Calculated properties

MgEuGa [Pnma] by PBE+U → formation energy -0.3 eV/atom
CsY2CuS4 [Cmcm] by PBEsol → formation energy -1.7 eV/atom
Cr2HfTiN4 [P2/m] by PET-OMat-S (machine-learned potential) → formation energy -1.1 eV/atom
Ba2PSbTe6 [Fm-3m] by PBEsol (remark: doubtful: it includes the strain energy of another functional's geometry) → formation energy -0.5 eV/atom
Ag7In5 [Imm2] by PET-OMat-S (machine-learned potential) → formation energy 0.0 eV/atom
Hf2ZrO6 [I4/mmm] by SevenNet-0 (machine-learned potential) → formation energy -3.4 eV/atom
Sr2ZrNbO6 [P4/mmm] by PBEsol → formation energy -3.1 eV/atom
In3Ga3As5Sb [Cm] by PBE+D3 (remark: doubtful: it includes the strain energy of another functional's geometry) → formation energy -0.2 eV/atom
LiFeNbO4 [P4322] by PBE+U → formation energy -2.5 eV/atom
ordered Ta0.5Nb0.5C [P-6m2] by PBEsol → formation energy -0.4 eV/atom
SbAsV2O8 [P1] by WC (remark: doubtful: it includes the strain energy of another functional's geometry) → formation energy -1.8 eV/atom
cadmium phosphide (Cd3P2) [Ia-3] by PBEsol → formation energy 0.0 eV/atom [experiment: Cd3P2 (P42/nmc): formation enthalpy = -24 kcal/mol, or -0.208 eV/atom]